First-principles data

crystal, case, theory, remark, ¹¹⁵In NMR quadrupolar coupling parameter C_Q [MHz]
amorphous InGaZnO4, "In atom (bonded to 6 O; 3.92 Å from the defect) at an O vacancy (charge 0; the missing O was bonded to 1 In and 3 Zn; nearest metals Zn at 1.6 Å, In at 1.7 Å, Zn at 1.8 Å, Zn at 2.8 Å and Zn at 3.3 Å)", HSE06 on r2SCAN geometries, "such values missed their lab check, which had only other elements; a learned potential made the glass; includes a lasting rearrangement of the glass; the sign means little, as η is near 1", -119